{"compound": "short-circuited Mo(110)/HfO2(001)/Mo(110) capacitor with a polar Pca2_1 film", "system": "8 cation planes thick, bcc Mo strained to fit the film, abrupt single-domain model, polarization counted from cubic fluorite, polarized from bottom to top, with one O moved from the film's outermost layer into the electrode at the top interface, one per 79 Å², neutral cell", "method": "r²SCAN+rVV10", "remark": "this method missed its lab check", "energy to transfer that O atom into the electrode [eV]": 2.66}
{"compound": "monoclinic hafnia", "space_group": "P21/c", "system": "defect pair of a lithium interstitial and tin substituting for hafnium, spin-polarized, total moment 0 μB at charge state +1 and 1 μB at charge state 0", "method": "HSE06", "remark": "one charge is never the lowest (negative U); from an extrapolated curve; such barriers missed their lab check, and real ones can be far lower", "classical e⁻ capture barrier (CCD curve crossing, q_initial = +1) [eV]": 0.00, "Marcus barrier for electron capture in charge state +1 [eV]": 0.00}
{"compound": "the reaction Rh(CH3C(O)CHC(CH2)O)* → Rh* + CH3C(O)CHC(CH2)O* on Rh(100)", "method": "optB88-vdW//rev-vdW-DF2", "remark": "this method puts whole depositions too far uphill", "reaction energy relative to isolated adsorbed species, without coadsorbate interactions [eV]": 0.04}
{"compound": "Ti5Si3(0001), Si/Ti-terminated: cyclo[CH(SiI2)CHCHCHCH]* → cyclo[CH(SiI)CHCHCHCH]* + I*", "method": "harmonic transition-state theory on optB88-vdW//rev-vdW-DF2", "remark": "the same calculation in rev-vdW-DF2 missed its lab check on barriers; the program warned about an electronic state; the surface itself rearranges", "log10 of the reverse reaction rate per site in s⁻¹ at unit coverages and 300 °C": -4.7}
{"compound": "amorphous Ga-Zn-O with Ga:Zn = 5:1", "system": "O atom (neighbours Ga at 1.87 Å (which has 4 O), Ga at 1.89 Å (4 O), Ga at 1.91 Å (4 O)), quenched, defect-free, sample ID 6, 1 eV broadening applied, energy calibrant: measured ZnO peak", "method": "r²SCAN with a full core hole", "remark": "not checked against measurements; a learned potential made the glass", "absolute height of the 1st of 2 peaks in the oxygen K-edge absorption spectrum [Mb]": 1.42, "peak absorption cross section at the oxygen K edge (2nd peak out of 2) [Mb]": 0.49}
{"compound": "HfO2/SiO2 on strained Si0.75Ge0.25(001) with the in-plane lattice constant of Si", "system": "Si dangling bond (backed by two Ge and one O) with added S (charge 0; spin moment 1 μB; 0.8 Å into the amorphous SiO2 from the Si0.75Ge0.25/SiO2 interface at the channel's lower face; nearest its centre are Si at 1.0 Å, S at 1.0 Å and O at 2.3 Å) in a stack", "method": "PBEsol on HSE06 geometries", "remark": "atoms' shifts narrowly missed their lab check; one small model of the interface; the alloy is an ordered stand-in", "initial-state O 1s BE with the defect minus that without it, for one atom 3.8 Å from the defect center [eV]": -0.28, "initial-state Si 2p BE with the defect minus that without it, for one atom 3.8 Å from the defect center [eV]": -0.16, "initial-state Si 2p BE with the defect minus that without it, for one atom 4.0 Å from the defect center [eV]": -0.03, "initial-state O 1s BE with the defect minus that without it, for one atom 4.0 Å from the defect center [eV]": -0.12, "initial-state Si 2p BE with the defect minus that without it, for one atom 4.1 Å from the defect center [eV]": -0.23, "initial-state O 1s BE with the defect minus that without it, for one atom 4.2 Å from the defect center [eV]": -0.24}
{"compound": "tetragonal (P42/nmc) Hf0.25Zr0.75O2 with Sr on 6.25% of the cation sites and compensating vacancies on 3.12% of the O sites", "system": "stress-free, one quasi-random Zr23Hf7Sr2O62 cell", "method": "r2SCAN", "remark": "not checked against measurements; the tetragonal cell is distorted, and is tetragonal only on average; nearer to cubic than to tetragonal", "one third of the trace of the optical dielectric tensor": 4.88}
{"compound": "splitting of surface-bound SiH2I2 into surface-bound SiH2I and I on the Co/Si-terminated (100) face of CoSi already carrying 20.5 adsorbed cobalt atoms per square nanometer", "system": "slab cell with a surface area of 1.17 nm²", "method": "r²SCAN+rVV10//rev-vdW-DF2", "remark": "the same calculation in rev-vdW-DF2 missed its lab check on clean surfaces' barriers; the energy of spin polarization is rev-vdW-DF2's; the slab's lower magnetic state isn't used; further bonds break past the saddle", "E_a,app (from the gas-phase reactant) [eV]": -1.72}
{"compound": "periclase (magnesium oxide)", "system": "platinum substituting for magnesium, spin-polarized, total moment 1 μB at charge state +1 and 2 μB at charge state 0", "method": "HSE06", "configuration-coordinate difference ΔQ between the q = +1 and q = 0 equilibrium geometries [amu^½ Å]": 1.63, "ΔR_max between charge states +1 and 0 [Å]": 0.17}
{"compound": "Si", "space_group": "Fd-3m", "system": "interstitial Ca at the Frank partial of interstitial type, Burgers vector 1/3⟨111⟩, line along ⟨110⟩, fault plane (111), core structure: 5/7 ring, with every atom fourfold, one defect per 15.4 Å of line", "method": "r2SCAN", "d_min(Ca–X) in bulk, X = any neighboring atom, charge state +2 [Å]": 2.58, "q_Löwdin(Ca), bulk, defect charge +2 [e]": 1.78}
{"compound": "bare Ru(0001) surface", "system": "C atom (bonded to H, N and C, and to Ru of the surface; one of 2 alike) of intact adsorbed imidazole, at a coverage of 0.99/nm²", "method": "r²SCAN ΔSCF on r²SCAN+rVV10 geometries", "remark": "not checked against measurements", "core-level C 1s binding-energy shift (relative to C bonded to H, C and N in gaseous imidazole, a mean over 2 such atoms, after adding the adsorbate-free surface's work function) [eV]": -1.10, "initial-state part of the C 1s shift (relative to C bonded to H, C and N in gaseous imidazole, a mean over 2 such atoms, after adding the adsorbate-free surface's work function) [eV]": 2.18, "final-state (screening) part of the C 1s shift (relative to C bonded to H, C and N in gaseous imidazole, a mean over 2 such atoms, after adding the adsorbate-free surface's work function) [eV]": -3.28}
{"compound": "hafnium carbide", "space_group": "Fm-3m", "system": "aluminum diffusion via vacancies, C-site substitutional–vacancy pair, vacancy also on the C site", "method": "PBEsol on r²SCAN geometries", "remark": "the same calculation in r2SCAN missed its lab check", "diffusion activation energy at constant vacancy concentration [eV]": 2.81}
{"compound": "3C-gallium phosphide", "system": "defect pair of a vacancy on the gallium sublattice and magnesium substituting for gallium, charge -2, atom: Ga with 4 P at 2.35 to 2.66 Å, 3.6 Å from the defect", "method": "HSE06 ΔSCF on r²SCAN geometries", "remark": "such values missed their lab check, which had only other elements; one k-point can split like atoms by about 0.3 eV", "change in gallium 2p binding energy from its perfect-crystal value [eV]": -0.11}
{"compound": "the reaction MoF6* + SiI3* → MoF5* + SiFI3* on Mo/Si-terminated tetragonal MoSi2(110)", "method": "RPBE//rev-vdW-DF2", "remark": "this method puts whole depositions too far uphill", "reaction energy relative to isolated adsorbed species, without coadsorbate interactions [eV]": -1.45}
{"compound": "amorphous In-Ga-Zn oxide (In:Ga:Zn = 2:1:2)", "system": "O atom (bonded to 1 In and 2 Ga; 2.79 Å from the defect) at interstitial H (charge -1; as a hydroxyl; nearest metals Ga at 2.3 Å, Ga at 2.5 Å, Ga at 2.6 Å, Zn at 2.6 Å and In at 2.6 Å)", "method": "r2SCAN", "remark": "such values missed their lab check; a learned potential made the glass; metals trap two of the electrons, and in HSE06 such forms are almost never as stable as charge +1; includes a lasting rearrangement of the glass", "¹⁷O QCC (C_Q) [MHz]": 5.68, "η_Q": 0.23}
{"compound": "otherwise H-passivated Ge(110) surface", "system": "reaction I* + H* → HI(g) (recombinative desorption) at two top atoms that face each other across a trough (Ge-I and Sn-H), in-plane supercell area 1.36 nm²", "method": "RPBE//r²SCAN+rVV10", "remark": "not checked against measurements", "reaction energy ΔE_r to the isolated products [eV]": 1.38}
{"compound": "clean gold (111) surface", "system": "ordered monolayer of the alcohol C8H18O (R-OH → RO* + ½ H2, R = octyl), 2-molecule cell, 3.92 molecules/nm²", "method": "rev-vdW-DF2", "remark": "not checked against measurements; without the herringbone reconstruction", "average reaction energy per adsorbate (uncoated surface and gas as reference, negative = favourable) [eV]": 0.29, "energy change per unit area on reaction of the gas with the uncoated surface (negative if energy is released) [eV/nm²]": 1.1, "substrate workfunction (WF) before SAM deposition [eV]": 5.49}
{"compound": "clean tantalum (110) surface", "system": "ordered monolayer of the alkyne C10H18 (R-C≡CH → RCC* + ½ H2, R = octyl)", "method": "rev-vdW-DF2", "remark": "not checked against measurements; a small difference, which magnifies errors", "differential reaction energy per molecule from 3.72 to 4.35 molecules/nm² (negative = favorable) [eV]": -4.4, "differential reaction energy per molecule from 4.35 to 5.21 molecules/nm² (negative = favorable) [eV]": -3.2}
{"compound": "amorphous In-Ga-O with In:Ga = 1:2", "system": "O atom (bonded to 1 In and 2 Ga; to 2 In and 2 Ga without the defect; 2.13 Å from the defect) at an O vacancy (charge 0; the missing O was bonded to 1 In and 2 Ga; nearest metals In at 1.6 Å, Ga at 1.7 Å, Ga at 2.4 Å, Ga at 3.2 Å and Ga at 3.7 Å)", "method": "r2SCAN", "remark": "such values missed their lab check; a learned potential made the glass", "¹⁷O QCC (C_Q) [MHz]": 6.10, "η_Q": 0.25}
{"compound": "the gas-phase oxygen transfer Ir(acac)(cod) + N2O → IrO(acac)(cod) + N2", "system": "acac: acetylacetonate, cod: 1,5-cyclooctadiene", "method": "ωB97X-D3(BJ)", "Ir partial charge in the first reactant (Hirshfeld scheme) [e]": 0.20, "r(N-O) for the reacting bond of reactant 2 [Å]": 1.18, "Mayer bond order of the second reactant's reacting nitrogen–oxygen bond": 1.74, "Hirshfeld stockholder charge on the N atom where the second reactant reacts [e]": 0.22}
{"compound": "wurtzite aluminum nitride", "system": "manganese substituting for aluminum, charge -1, spin 5/2, about C3v symmetry, nucleus: Al with 4 N at 1.84 to 1.91 Å, 3.08 Å from the atom with the most spin, mean of 3 alike", "method": "DD-PBE0 on HSE06 geometries", "²⁷Al C_Q [MHz]": -4.34, "Voronoi atomic spin population ρ [electrons]": 0.008}
{"compound": "transition state of the gas-phase ligand exchange SiH2I2 + Al(N(CH3)2)3 → SiHI2N(CH3)2 + AlH(N(CH3)2)2", "system": "singlet PES", "method": "ωB97X-D3(BJ)", "bond-breaking Si···H distance [Å]": 1.49, "order of the breaking silicon-hydrogen bond from Mayer analysis": 0.77, "bond-breaking Al···N distance [Å]": 1.83, "order of the breaking aluminum-nitrogen bond from Mayer analysis": 0.91, "interatomic distance R(Si-N) of the incipient bond [Å]": 2.59, "forming-bond Si-N Mayer BO": 0.21}
{"compound": "InGaZnO4 in the amorphous state", "system": "Zn atom (neighbours O at 1.93, 1.94 and 1.94 Å; H at 1.66 Å; nearest metal Zn at 2.80 Å; 1.66 Å from the defect) at an O vacancy with one H 2.4 Å away (charge -1; as H on metal; the missing O was bonded to 3 In and 1 Ga; the metals nearest to the vacant site are Ga at 1.4 Å, In at 1.9 Å, In at 2.1 Å, In at 2.5 Å and Ga at 3.4 Å)", "method": "r²SCAN ΔSCF", "remark": "not checked against measurements; a learned potential made the glass; it may ionize in a larger cell; metals trap two of the electrons, and in HSE06 such forms are almost never as stable as charge +1; without the cell's charged background, about 0.2 eV higher per unit of positive charge", "ΔBE(Zn 2p) relative to the Zn mean in the defect-free film [eV]": -0.10}
{"compound": "copper", "space_group": "Fm-3m", "system": "freestanding 3.1 nm (111) film, 15 layers of atoms, upper face decorated with ordered oxygen adatoms (9 nm⁻²), J ∥ [10-1], T = 300 K", "method": "r2SCAN", "remark": "not checked against measurements; magnetic here, unlike the bulk, perhaps spuriously; functionals differ widely on its moments", "width-normalised Sharvin conductance G_Sh/W [G₀/nm]": 33.7, "ballistic conductance per unit cross-sectional area [×10¹⁵ S/m²]": 0.844, "conductance per unit cross section relative to bulk in the ballistic limit": 0.718, "bulk-normalized conductivity (CRTA, same τ as bulk)": 0.568, "relative contribution of the majority spin channel to the total ballistic conductance [%]": 51, "ballistic conductance normalised by that of the bare film for the same transport direction": 0.724}
{"compound": "ordered Hf0.5Zr0.5O2", "space_group": "Pc", "system": "defect pair of yttrium substituting for hafnium and magnesium substituting for hafnium, polar orthorhombic phase, Hf and Zr in alternate (001) planes, charge 0, spin 1/2, about C1 symmetry, nucleus: Hf with 8 O at 2.04 to 2.63 Å, 2.63 Å from the atom with the most spin", "method": "r²SCAN on HSE06 geometries", "remark": "a lower, rearranged state exists; the isotropic part lacks core polarization", "A_iso(¹⁷⁷Hf) [MHz]": -9.31, "¹⁷⁷Hf anisotropic hyperfine parameter b (A∥ = a + 2b) [MHz]": -0.40}
{"compound": "bond-breaking step CHNH* → CH* + NH* on the Al/Cu-terminated (101) slab of θ-CuAl2", "method": "harmonic transition-state theory on optB88-vdW//rev-vdW-DF2", "remark": "the same calculation in rev-vdW-DF2 missed its lab check on barriers", "log10 of the forward rate constant in s⁻¹ at 200 °C": 0.5, "log10 of the forward rate constant in s⁻¹ at 300 °C": 2.7, "log10 of the forward rate constant in s⁻¹ at 400 °C": 4.2, "log10 of the reverse reaction rate per site in s⁻¹ at unit coverages and 300 °C": -2.4}
{"compound": "Pt2Al3", "space_group": "P-3m1", "system": "free-standing 1.04 nm thick (0001) film, 10 atomic layers, both faces Al-terminated and cut 0.97 Å above the next Pt layer", "method": "r2SCAN", "remark": "not checked against measurements", "energy ΔE above the bulk crystalline phase (T = 0 K) [eV per atom]": 0.309, "excess energy normalized by the nominal surface area at 0 K [J/m2]": 1.61}
{"compound": "(0001) face of beta-Si3N4 carrying 6.0 NH2 sites and 6.0 NH sites per nm²", "system": "band of the Si-N stretch of NH2 bonded to Si (one mode per cell) at the reacting site after the step N-H* + N-HfCl3* → (N)2HfCl2* + HCl (earlier: HfCl4 binds at N-H and loses Cl as HCl), 1.5 nm² per periodic cell", "method": "PBEsol", "remark": "not checked against measurements; another conformer than in r2SCAN+rVV10; the product may have lower forms", "out-of-plane IR intensity per cell [km/mol]": 54}
{"compound": "adsorbed Ta monomer on Ti(0001) stretched biaxially by 3%", "method": "RPBE", "remark": "not checked against measurements; functionals disagree on its spin", "lowest-barrier direction's hop activation energy [eV]": 0.071}
{"compound": "amorphous 5:1:6 indium-gallium-zinc oxide", "system": "Zn atom (bonded to 4 O at 1.88 to 2.03 Å), defect-free, melt-quenched sample 6", "method": "r2SCAN", "remark": "such values missed their lab check; a learned potential made the glass", "⁶⁷Zn quadrupolar coupling constant C_Q [MHz]": -22.5, "η_Q": 0.30}
{"compound": "Ru2Si", "space_group": "Pnma", "system": "freestanding [001]-oriented nanowire, 0.58 nm in diameter,, modeled as a periodic Ru10Si5 cell of 15 atoms", "method": "r2SCAN", "remark": "partly reconstructed from the ideal cut; magnetic here, unlike the bulk, perhaps spuriously; functionals differ widely on its moments", "highest atom-resolved magnetic moment [μ_B]": 0.66, "lowest signed atom-resolved magnetic moment (positive along the largest moment) [μ_B]": -0.56, "summed site magnetic moments Σm_i per 15-atom cell [μ_B]": 1.80}
{"compound": "reaction Ti(CH3)2Cp2(g) + (CH3)2NNH2(g) → TiN(s) + 2 CpH(g) + CH3NCH2(g) + CH3(g) + CH4(g)", "method": "rev-vdW-DF2", "remark": "this method missed its lab check, putting depositions too far uphill", "electronic contribution to the reaction energy [eV]": -0.26, "Gibbs free energy change at 200 °C for gaseous reactants and products each at 1 bar [eV]": -2.81, "Gibbs free energy change at 300 °C for gaseous reactants and products each at 1 bar [eV]": -3.27, "Gibbs free energy change at 400 °C for gaseous reactants and products each at 1 bar [eV]": -3.72}